Calculated properties

Ba8Ga4HfTiTe2O24 in C2/m by r²SCAN => magnetic moment 0.00 μB/atom
monoclinic Hf3 Lu8 Se18 in C2, No. 5 by r²SCAN+D4 => bulk modulus 33 GPa
BiSc(BO3)2 in R-3 by HSE => magnetic moment 0.00 μB/atom
cubic ordered Mg₀.₉₃₇₅Zn₀.₀₆₂₅O (210) surface in Im3̄m, No. 229 by r²SCAN+rVV10 => surface energy 1.99 J/m2